Calculated properties

formula  case  theory  remark  harmonic wavenumber [cm⁻¹]
a-SiO2 (4.1 OH/nm²)  band of the O-C stretch of CH3 bonded to O (one mode per cell) at the reacting site after the step O-H* + SiMe3(OMe) → O-SiMe2(OMe)* + CH4, lateral cell size 1.5 nm²  rev-vdW-DF2  such values missed their lab check in r2SCAN+rVV10; one small patch, and a learned potential made the glass; the product may have lower forms  1023